Computed values

* ordered Ge0.5Si0.5O2 in Cmmm, +1.6% biaxial strain in the (001) plane: GGA-PBE energy relative to the unstrained structure 4.827 meV per atom, average in-plane stress (σ_xx + σ_yy)/2 (tensile > 0) 5.562 GPa
* paraelectric LiNbO3 in R-3c, +1% biaxial strain in the (0001) plane: GGA-PBE energy relative to the unstrained structure 1.536 meV per atom, average in-plane stress (σ_xx + σ_yy)/2 (tensile > 0) 2.573 GPa
* MgZnO2 in C2/m, +2% uniaxial strain along [001], other dimensions held: MACE-MPA-0 (machine-learned potential) energy relative to the unstrained structure 3.466 meV per atom, σ_uniaxial (tensile > 0) 5.490 GPa
* Pb2P2S7 in C2, +1% uniaxial strain along [001], other dimensions held: PET-OMat-S (machine-learned potential) (remark: doubtful: it relaxed to a cell whose proportions differ from the given one's by over 8%) energy relative to the unstrained structure 0.406 meV per atom, σ_uniaxial (tensile > 0) 0.449 GPa
* CuAu-ordered Ga0.5Al0.5As in P-4m2, +2% biaxial strain in the (001) plane, other dimensions held: LDA energy relative to the unstrained structure 8.954 meV per atom, average in-plane stress (σ_xx + σ_yy)/2 (tensile > 0) 3.084 GPa
* Hf3Nb2CN4 in R-3m, +3.6% shear strain between [1-100] and [0001]: PET-OMAD-S (machine-learned potential) energy relative to the unstrained structure 8.698 meV per atom, stress in shear 7.020 GPa
* HfTiN2 in Pmmn, -1.5% biaxial strain in the (001) plane: PET-OMAD-S (machine-learned potential) energy relative to the unstrained structure 8.003 meV per atom, average in-plane stress (σ_xx + σ_yy)/2 (tensile > 0) -8.273 GPa
* ordered PbS0.375Se0.625 in Pm, -0.8% biaxial strain in the (001) plane: rev-vdW-DF2 energy relative to the unstrained structure 1.750 meV per atom, average in-plane stress (σ_xx + σ_yy)/2 (tensile > 0) -1.209 GPa
* PdNi3Ge2Si2 in Pm, -2% biaxial strain in the (001) plane: PET-MAD-S 1.6 (machine-learned potential) energy relative to the unstrained structure 7.647 meV per atom, average in-plane stress (σ_xx + σ_yy)/2 (tensile > 0) -4.582 GPa
* rutile GeO2 in P42/mnm, -2% uniaxial strain along [100]: LDA energy relative to the unstrained structure 2.040 meV per atom, σ_uniaxial (tensile > 0) -3.934 GPa
* Hf2Sn2S7Se in Cm, -2% biaxial strain in the (001) plane: SevenNet-0 (machine-learned potential) energy relative to the unstrained structure 4.944 meV per atom, average in-plane stress (σ_xx + σ_yy)/2 (tensile > 0) -1.692 GPa
* FePtNi2 in Pmma, +2.4% uniaxial strain along [100], other dimensions held: EAM (force field) energy relative to the unstrained structure 5.434 meV per atom, σ_uniaxial (tensile > 0) 5.978 GPa